Simulation summary

At the r2SCAN level, ordered K0.5Rb1.5GeI4 (No. 38) shows a formation energy from the elements of -1.2 eV atom⁻¹. According to PET-OMAD-S (machine-learned potential), VMo (Fd-3m) has a bulk modulus B of 215 GPa.